We ran DFT-PBE on Al₃PAs₂ in Imm2, No. 44 (-1% [100] uniaxial strain) (remark: without LO-TO splitting) and found that its highest zone-center phonon is 409 cm⁻¹.
We ran PET-OMat-S (machine-learned potential) on zincblende SnC and found that its volume is 16.4 Å³ per atom.
When rutile GeO₂ in P4₂/mnm, No. 136 (+1.5% [001] uniaxial strain, lateral dimensions fixed) is calculated with DFT-PBE, the calculated smallest direct gap is 1.356 eV. Experimentally, unstrained GeO2 (rutile, P42/mnm) has a band gap of 4.68 eV.
We ran revPBE on TiCrCN in R3m, No. 160 and found that its volume is 9.6 Å³ per atom.
We ran SevenNet-l3i5 (machine-learned potential) on MnPt2Ni9 in P-3m1 and found that its shear modulus (Hill average) is 70.90 GPa, its Young's modulus (Hill average) is 189.8 GPa, its elastic constant C11 is 319.9 GPa, its elastic constant C12 is 152.8 GPa, its elastic constant C13 is 124.2 GPa and its elastic constant C33 is 325.5 GPa.
We ran DFT (LDA) on Sr2NbTiO6 in P4/mmm and found that its formation energy is -3.46 eV per atom.
When ordered Hf₀.₄Zr₀.₂Ti₀.₄N in Cm, No. 8 is calculated with PET-OMat-S (machine-learned potential), the shear modulus (Hill average) is 136.0 GPa, the Young's modulus (Hill average) is 346.4 GPa, the Poisson's ratio (Hill average) is 0.274, the longitudinal speed of sound in a polycrystal is 6.878 km/s, the transverse speed of sound in a polycrystal is 3.838 km/s and the elastic Debye temperature is 571.2 K.
We ran DFT-PBEsol on Co2P in Fm-3m (+0.75% biaxial strain in the (001) plane) (remark: without LO-TO splitting) and found that its highest zone-center phonon is 410 cm⁻¹.
We ran DFT-r2SCAN on Sr₂N in R3̄m, No. 166 (+1% [0001] uniaxial strain, lateral dimensions fixed) and found that its density of states within about 0.2 eV of the Fermi level is 0.286 states/eV per atom, its mean Fermi velocity is 5.207 10⁵ m/s, its energy relative to the unstrained cell is 0.416 meV/atom and its uniaxial stress, positive in tension is 0.447 GPa.
We ran rev-vdW-DF2 on PtMoSe4 in P2/m (at 1 GPa) and found that its density of states within about 0.2 eV of the Fermi level is 0.611 states/eV per atom.
We ran DFT-PBEsol on TiO₂(B) and found that its electron effective mass is 2.00 electron masses. Experimentally, TiO2 (anatase, I41/amd) has an electron mass of 1 m_e (approximate).
When ReW₂NbS₈ in Pmm2, No. 25 (-0.8% (010) biaxial strain) is calculated with rev-vdW-DF2, the calculated band gap is 0.00 eV.
When Si3C2Ge in P3m1 (at 2 GPa) is calculated with DFT-PBEsol, the density of states within about 0.2 eV of the Fermi level is 0.237 states/eV per atom.
We ran HSE06@PBE on an atomically thin sheet of BiSnSbSe₄ and found that its calculated smallest direct gap is 1.022 eV.
We ran MS2 on an atomically thin sheet of ordered W₀.₅Mo₀.₅Se₂ and found that its calculated band gap is 1.46 eV.
When GaMnCu₂Te₄ in I4̄, No. 82 (+1.6% (001) biaxial strain) is calculated with DFT-PBEsol, the volume is 26.6 Å³ per atom.